Calculated properties

Task: estimate the r²SCAN result for an O vacancy plus 2 extra F atoms near the interface between (001)-oriented bixbyite In2O3 and an amorphous Al2O3 overlayer (7.3 Å into the bixbyite In2O3 from interface 1) (remark: one site in one model; not checked against measurements).
Answer: binding energy (positive if bound) relative to 2 separate atoms of interstitial F 7.2 Å into the bixbyite In2O3 (Fermi level at the VBM of bixbyite In2O3) 3.99 eV

Task: estimate the r²SCAN result for Al substituting for Ni at the coincidence interface of Si-terminated NiSi2(111) with O-terminated α-quartz SiO2(0001) (substituting on the most open Ni site, one solute atom per 0.88 nm², matched at 7:4 surface cells, rotated by 19.1°, SiO2 strained by 2.4% and 2.4%) (remark: not checked against measurements; an idealized interface, with no sites tried inside the SiO2; the partner has distorted).
Answer: segregation energy from a substitutional site in bulk NiSi2 (negative if bound) -0.64 eV

Task: estimate the RPBE//rev-vdW-DF2 result for SiH4(ads) on Mo3Si(110) (Si-term., 3.7 N(CH3)2/nm² preadsorbed) (1.35 nm² cell) (remark: the same calculation in rev-vdW-DF2 missed its lab check on clean surfaces; the search may have missed a lower arrangement of the layer).
Answer: adsorption energy (negative if bound) -0.35 eV and change in adsorption energy from the clean surface (positive if weaker) 0.49 eV

Q: What does binary-encounter-Bethe (BEB) theory on G0W0 levels//ωB97X-D3(BJ) give for gaseous SiH3(OiPr) (name: isopropoxysilane) (remark: this method missed its lab check)?
A: The peak total electron-impact ionization cross section is 14.5 Å².